CaAuIn6 [P4/mmm, no. 123] by DFT (r2SCAN) => formation energy per atom -0.3 eV per atom
KWO2F3 [Imma, no. 74] by DFT (r2SCAN) => formation energy per atom -2.8 eV per atom
C12H15BN2 [P21/m] by r²SCAN+rVV10 => formation energy per atom 0.0 eV per atom
WCo5Al4 [P4/mmm, no. 123] by DFT (r2SCAN) => formation energy per atom -0.4 eV per atom
LaZnGe2 [P21/m, no. 11] by DFT (r2SCAN) => formation energy per atom -0.6 eV per atom
olivine-type LiMgPO4 by DFT (r2SCAN) => formation energy per atom -2.8 eV per atom
TlSrCrF6 [Imma] by r²SCAN+U => formation energy per atom -3.2 eV per atom
Pb2HgCl6 [Pnnm] by r²SCAN+rVV10 => formation energy per atom -1.2 eV per atom